Simulation summary

We ran r2SCAN on Si on Sr's site in cubic SrTiO3 (Pm-3m) (remark: the perfect host is probably unstable at 0 K) and found that its Bader charge of the Si atom in charge state +2 is 3.26 e and its Bader charge of the Si atom in charge state 0 is 1.76 e.
When a Zn atom (bonded to 4 O; 2.39 Å from the defect) at interstitial H (charge -1; as a hydroxyl; nearest metals Zn at 2.4 Å, Zn at 2.5 Å, In at 2.6 Å, Zn at 2.7 Å and In at 2.9 Å) in amorphous In-Zn mixed oxide with a molar In-to-Zn ratio of 1:5 is calculated with LAK on r²SCAN geometries (remark: such values missed their lab check; a learned potential made the glass; it may ionize in a larger cell; metals trap two of the electrons, and in HSE06 such forms are almost never as stable as charge +1), the ⁶⁷Zn quadrupolar coupling constant C_Q is 15.7 MHz.
We ran LAK + Boltzmann transport with a constant mean free path on Lu5In3 (P63/mcm) (r2SCAN structure) (remark: not checked against measurements; a lower, magnetic state may exist) and found that its Δρ⊥/ρ0 (orbital, averaged over three axes, Bλ = 100 T·nm) is 4.0 %, its Δρ⊥/ρ0 (orbital, averaged over three axes, Bλ = 1000 T·nm) is 95 %, its orbital contribution to the longitudinal magnetoresistance at Bλ = 100 T nm, averaged over x, y and z is 1.8 % and its orbital contribution to the longitudinal magnetoresistance at Bλ = 1000 T nm, averaged over x, y and z is 27 %.
We ran PBE0-D3(BJ)//ωB97X-D3(BJ) on gaseous Mo(C2H4)(CO)2 (name: dicarbonyl(ethylene)molybdenum) (remark: not checked against measurements) and found that its VIE is 7.44 eV, its EA (vertical) is 0.96 eV, its adiabatic electron affinity is 1.06 eV and its E(neutral) − E(anion) at the anion's equilibrium geometry is 1.75 eV.
When interstitial H near the interface of nitrided SiO2 on 4H-SiC(11-20) (within amorphous SiO2, 3.8 Å off interface 2, attached to 1 N in charge state q = +1, to 1 Si in charge state q = -1) is calculated with HSE06 (remark: one site in one model; its depth differs with its charge), the integrated spin density in charge state +1 is 0.00 μB, the minimum bond length at the H atom (H–N bond), charge state +1 is 1.028 Å and the atomic charge of H in the intrinsic atomic orbital basis, charge state +1 is 0.33 e.
When W on Si's site in 4H-SiC (P63mc) (4H polytype, charge 0, spin 1, on the quasi-cubic site of Si, about C3v symmetry, nucleus: W with 4 C at 2.02 to 2.07 Å, part of the defect and with the most spin) is calculated with DD-PBE0 on HSE06 geometries, the ∫(ρ↑ − ρ↓) dV over the atom's Voronoi cell is 1.356 electrons.
We ran transition-state theory on r²SCAN+rVV10 on the reaction O-[C3H9Si]* + MoO2Cl2 → O-MoOCl2(O[C3H9Si])* at a full inhibitor layer of chlorotrimethylsilane (bound by SiMe3Cl + H* → SiC3H9* + HCl; 2.7 per nm²) on amorphous Al2O3 with 7.2 OH per nm² (1.11 nm² cell, gas at 10 Pa) (remark: not checked against measurements; one patch of a glass that a learned potential made; the slab has a lower form; with estimated vibrations) and found that its log10(A / s⁻¹) for the reaction from the adsorbed state at 400 °C is 13.2 and its log k (base 10, k in s⁻¹) for the surface reaction from the adsorbed state at 400 °C is 1.9.
When the reaction Si-C + H2O → Si-OH + H-C of one molecule with one Si-C bond in hydrogenated a-SiCN containing 39 atom % H (Si36N22C28H54 supercell) (single site chosen for a low-energy transition state: bond length 1.92 Å, Si under attack with 2 N and 2 C neighbors, departing C with 1 H and 3 Si neighbors and angles to the bond of 93°, 102° and 146°) is calculated with r²SCAN+rVV10 (remark: not checked against measurements; the glass is a bond-switching model), the encounter complex energy relative to the infinitely separated molecule and glass is -0.42 eV.
We ran rev-vdW-DF2 on the reaction Ti(CH3CH(CH3)O)2N* → Ti(CH3CH(CH3)O)2* + N* on N/Ti-terminated TiN(100) (remark: this method puts whole depositions too far uphill) and found that its reaction energy with each species adsorbed separately is 2.52 eV.
When the reaction Hf* + F* + HBr(g) → HfBr* + HF(g) at a top Hf atom (originally bonded to 5 F and 1 O) on amorphous HfO2 with 6.7×10¹⁴ F atoms/cm² (cell area 1.19 nm²) is calculated with RPBE//r²SCAN+rVV10 (remark: not checked against measurements; one patch of a glass that a learned potential made; the surface is metastable, as it has a lower form), the ligand uptake energy (negative = exothermic) is 0.37 eV.
When the Si_{Ga}–V_{As} pair in GaAs (gallium arsenide) (spin-polarized, total moment 1 μB at charge state +1 and 0 μB at charge state 0) is calculated with r2SCAN (remark: one charge is never the lowest (negative U); from an extrapolated curve; such barriers missed their lab check, and real ones can be far lower), the classical electron trapping barrier from configuration-coordinate potential energy curves, defect charge +1 before capture is 0.22 eV.
When the etch step (*Si)SiF3 + H(g) → *Si• + SiHF3(g) (H• breaking the last Si-Si back bond) on Si(111), with one H on each top Si atom (1.15 nm² cell) is calculated with r²SCAN+rVV10 (remark: this method missed its lab check on barriers; no saddle was found; semilocal DFT tends to lower or remove radicals' barriers), the transition-state energy relative to the initial state of the path is 0.00 eV and the effective barrier including desorption, defined as the largest rise from any state to a later state is 0.20 eV.
When the point defect Si_{i} in β-silicon nitride (P63/m) (charge +3, spin 1/2, about Cs symmetry, nucleus: N with 4 Si at 1.77 to 1.93 Å, 1.93 Å from the atom with the most spin, mean of 2 alike) is calculated with HSE06, the ¹⁴N Fermi contact hyperfine constant is 3.31 MHz, the dipolar hyperfine coupling T of ¹⁴N (A∥ = A_iso + 2T) is 1.35 MHz, the ¹⁴N nuclear quadrupole coupling constant is 0.73 MHz, the η is 0.61, the ∫(ρ↑ − ρ↓) dV over the atom's Voronoi cell is 0.024 electrons and the integrated s spin density inside the atomic PAW sphere is 0.001 electrons.
When the gas-phase ligand-exchange reaction Ga(C2H5)3 + BH3 → GaH(C2H5)2 + BH2CH2CH3 is calculated with r²SCAN-D4//ωB97X-D3(BJ) (remark: not checked against measurements), the ΔrH(298 K) is -33.2 kJ mol⁻¹.
We ran optB88-vdW//rev-vdW-DF2 on the reaction C2H2* → 2 CH* on Al/Ni-terminated NiAl(110) (remark: not checked against measurements) and found that its reaction energy with each species adsorbed separately is 0.50 eV.
We ran r²SCAN+rVV10//rev-vdW-DF2 on Al(CH3CH(CH2)CH3)3 adsorbed on Al-terminated θ-CuAl2(001) precovered with 2.7 CH3CH(CH2)CH3 per nm² (A = 1.83 nm²) (remark: the same calculation in rev-vdW-DF2 missed its lab check on clean surfaces; the layer rearranges into a higher form than its reference, and a lower one may exist; it may split as it lands; the search may have missed a lower arrangement of the layer) and found that its adsorption energy E_ads (negative = bound) is -1.49 eV.
When an O atom (bonded to 1 Ga and 2 Zn; 3.29 Å from the defect) at interstitial H (charge -1; as a hydroxyl; nearest metals Zn at 2.4 Å, Zn at 2.4 Å, Zn at 2.4 Å, Zn at 2.9 Å and Zn at 3.0 Å) in amorphous InGaZnO4 is calculated with r2SCAN (remark: such values missed their lab check; a learned potential made the glass; metals trap two of the electrons, and in HSE06 such forms are almost never as stable as charge +1; includes a lasting rearrangement of the glass; the sign means little, as η is near 1), the ¹⁷O NMR quadrupolar coupling parameter C_Q is 4.61 MHz and the quadrupole asymmetry parameter η is 0.96.
When one Ar atom in CH2-bridged OSG (SiCOH) with CH2 at 25% of the bridging sites (modeled as Si32C16O48H32) is calculated with transition-state theory on r²SCAN+rVV10 (remark: not checked against measurements; the glass is a bond-switching model; may hold only below about 10^5 Pa; uncertain by an order of magnitude or more; a real film may be far more permeable), the log10 of the permeability coefficient in mol/(m·s·Pa) at infinite dilution and 25 °C, median over 5 simulation cells is -24.5.
When an In atom (bonded to 5 O at 2.03 to 2.24 Å) in non-crystalline In2O3 (defect-free quenched configuration #2) is calculated with r²SCAN with semicore states (remark: such values missed their lab check, which had only other elements; a learned potential made the glass), the nuclear quadrupole interaction constant C_Q(¹¹⁵In) is -182 MHz.
We ran ωB97M-V/SMD//B3LYP-D4 on the second intermediate in the aqueous oxidation of the Si-Si bond of SiF3-SiH3 (a cluster model of silicon) by HO2⁻ (3 further explicit waters, etchant at 1 mol/L, multistep oxidation; at this point: adduct) and found that its Si-Si Wiberg bond order (bond to the leaving group) is 0.88, its IAO atomic charge at the Si centre is 1.65 e, its IAO charge on the leaving Si is 0.26 e and its Si–O Wiberg index for the newly created bond is 0.70.
When Ca4Ge3Ni4 (Cmcm) (r2SCAN-relaxed structure, a < b < c) is calculated with HSE06 + Boltzmann transport with a constant mean free path (remark: the same calculation in r2SCAN missed its lab check; so anisotropic that a polycrystal's value can lie far from the mean), the 1/(e·abs(mean RH)) at 295 K is 0.399 ×10²² cm⁻³ and the Hall mobility per nanometre of carrier mean free path (T = 295 K) is 7.04 cm²/Vs.
We ran HISS on interstitial H near the interface of amorphous HfO2 on amorphous InGa3Zn2O8 (0.9 Å into the amorphous InGa3Zn2O8 from interface 1, bonded to 1 O at charge +1, bonded to 1 O at charge -1) (remark: one site in one model; one charge is only metastable; includes a wider rearrangement of the stack; the H stays a proton, with its electrons on the stack's own atoms; the same calculation in HSE06 missed its lab check) and found that its thermodynamic charge-state transition energy (+1/0) measured from the valence band top of amorphous InGa3Zn2O8 is 5.94 eV.
When As2BaPd2 (P4/mmm) (structure optimized with r2SCAN) is calculated with r²SCAN with spin–orbit coupling, the specific Sharvin conductance, (001) plane is 0.266 ×10¹⁵ S/m², the specific Sharvin conductance, (100) plane is 0.322 ×10¹⁵ S/m², the specific Sharvin conductance, (110) plane is 0.395 ×10¹⁵ S/m², the specific Sharvin conductance, (101) plane is 0.330 ×10¹⁵ S/m² and the specific Sharvin conductance, (111) plane is 0.370 ×10¹⁵ S/m².
When the point defect N_{O} in ZrSiO4 (zirconium silicate) (I41/amd) (charge 0, spin 1/2, about Cs symmetry, nucleus: O with 1 Si at 1.63 Å and 2 Zr at 2.13 to 2.29 Å, 2.86 Å from the atom with the most spin, mean of 2 alike) is calculated with HSE06, the ¹⁷O A-tensor eigenvalue of smallest magnitude is -0.67 MHz, the principal component of A(¹⁷O) with the second-largest magnitude is -0.77 MHz, the ¹⁷O principal hyperfine coupling constant (largest in magnitude) is -5.79 MHz and the core-polarisation term of the isotropic ¹⁷O HFCC is 1.11 MHz.